DFT results

RS-DDH run on CaPS3 in R-3, neutral Ca interstitial, 40-atom cell (remark: doubtful) finished: total magnetic moment per cell = 2 Bohr magnetons
rev-vdW-DF2 run on rhombohedral LuH2Br in R-3m, rhombohedral, free-standing 2D crystal, 1 ML finished: calculated Eg^dir = 1.781 eV
DFT-PBEsol run on hexagonal LiCaSn in P-6m2, hexagonal, (11-20) surface plane, 9.7 Å thin film finished: work function φ = 3.50 eV
DFT-HSE06 run on monoclinic HCuOF in P2_1/c, monoclinic, Zn on the Cu site, site fraction 1/8 finished: cell parameter a = 5.081 angstrom, unit-cell parameter b = 6.433 angstrom, unit cell dimension c = 5.343 angstrom, average bond length at the dopant site (4 nearest neighbors) = 2.049 angstrom, volume change per atom = 0.495 %
DFT-r2SCAN run on monoclinic InAu2SnBi in C2/m, monoclinic, (001) surface plane, 8.1 Å thin film finished: specific surface energy = 0.35 J m⁻²
DFT-PBEsol run on hexagonal MgAl2B6 in P6/mmm, hexagonal (remark: without LO-TO splitting) finished: maximum zone-center phonon frequency (no LO-TO splitting) = 954 cm-1
TM run on orthorhombic GaAl2B2P5 in Imm2, orthorhombic (remark: doubtful: it includes the strain energy of another functional's geometry) finished: formation enthalpy = -0.28 eV/atom
PBEsol+DMFT run on Pd3In in P63/mmc, (0001) surface, 15.9 Å film finished: largest lasting magnetic moment of any d shell in the paramagnetic regime = 0.015 Bohr magnetons, maximum short-time (τ = 0) d-shell moment = 0.665 Bohr magnetons, quasi-particle mass in units of the bare band mass = 1.037
r2SCAN+rVV10+SOC run on BaCrO4 in Pnma, (100) surface, 13.5 Å film finished: CBM depth below vacuum = 3.00 eV
DFT-r2SCAN run on trigonal HfZr2Co3 in P-3m1, trigonal, vanadium on the Zr site (site 1 of 3), site fraction 1/12 finished: cell parameter a = 4.496 angstrom, unit cell dimension c = 11.02 angstrom, average bond length at the dopant site (8 nearest neighbors) = 2.760 angstrom, volume change per atom = -1.482 %
DFT (LDA) run on hexagonal MgScGa in P-62m, hexagonal (remark: doubtful: it includes the strain energy of another functional's geometry) finished: formation enthalpy = -0.44 eV/atom
rVV10 run on HfTe2 in P63mc, Sc substituting for Hf, 1 in 8 finished: density of electronic states g(E) within roughly 0.4 eV on either side of the Fermi level = 0.240 states/eV per atom
PET-MAD-S 1.6 (machine-learned potential) run on tetragonal Ba2GeTe2F2 in P-4m2, tetragonal, S on the Te site, site fraction 1/8 finished: energy of substitution = -0.39 eV
DFT-HSE06 run on hexagonal Y2Rh3Si in P6_3/mmc, hexagonal, (10-10) surface plane, 14.2 Å thin film (remark: doubtful: it includes the strain energy of another functional's geometry) finished: specific surface energy = 1.71 J m⁻²
vdW-DF2 run on cubic Ba2As in Fm-3m, cubic, (110) surface plane, 16.4 Å thin film finished: work function φ = 1.17 eV
DFT-PBEsol run on Pt6Ni5Al in C2/m finished: cell parameter a = 12.94 angstrom, unit-cell parameter b = 5.411 angstrom, unit cell dimension c = 4.472 angstrom, mass density = 15.85 g cm⁻³, average nearest-neighbour interatomic distance = 2.603 angstrom, β (conventional cell) = 93.95 degrees
DFT-r2SCAN run on triclinic ordered ZrMo1.5W0.5O8 in P1, triclinic finished: median optical transition energy = 7.089 eV, E_mix (ref. ZrMo2O8 and ZrW2O8, both C2/c) = 0.697 meV/atom
MACE-MPA-0 (machine-learned potential) run on monoclinic MgBe3Ge4P8 in C2, monoclinic finished: E_mix (ref. MgGeP2 and BeGeP2, both I-42d) = 36.28 meV/atom
MS1 run on cubic Mg2RhAu in Fm-3m, cubic, (110) surface plane, 4.5 Å thin film (remark: doubtful: it includes the strain energy of another functional's geometry) finished: specific surface energy = 1.24 J m⁻²
r2SCAN+D3(BJ)-ATM+SOC run on tetragonal NbAsO5 in P4/n, tetragonal, (100) surface plane, 13.2 Å thin film finished: ionization potential = 8.18 eV
r2SCAN+D3(BJ)-ATM+SOC run on Mg2HfZn3 in P4/mmm (remark: doubtful: it includes the strain energy of another functional's geometry) finished: formation enthalpy = -0.14 eV/atom
v2-sregTM run on Mg4TiPt5 in P4/mmm finished: density of electronic states g(E) within roughly 0.2 eV on either side of the Fermi level = 0.455 states/eV per atom
HISS run on tetragonal BaRh2Zn2 in I4/mmm, tetragonal, (100) surface plane, 9.0 Å thin film finished: calculated band gap = 0.00 eV
DFT-PBEsol run on tetragonal Ti2TaRh3 in P4/mmm, tetragonal, (110) surface plane, 4.1 Å thin film finished: specific surface energy = 2.33 J m⁻²